Task: estimate the DFT (r2SCAN) result for hexagonal Ti₂Fe₁₂P₇ (P6̄, hexagonal).
Answer: shear elastic modulus 114 GPa, Young's modulus 281 GPa, ν 0.24, volumetric mass density 6.82 g cm⁻³, bulk modulus B 179 GPa and universal anisotropy index (5G_V/G_R + K_V/K_R − 6) 0.05

Task: estimate the r²SCAN+rVV10 result for CuMnSn2Te5 (Cmc21).
Answer: copper 3d density of states at the Fermi energy per eV per copper atom 0.36, manganese 3d density of states at the Fermi energy per eV per manganese atom 0.30, tin 5s density of states at the Fermi energy per eV per tin atom 0.13, tin 5p density of states at the Fermi energy per eV per tin atom 0.15, tellurium 5s density of states at the Fermi energy per eV per tellurium atom 0.012 and tellurium 5p density of states at the Fermi energy per eV per tellurium atom 0.60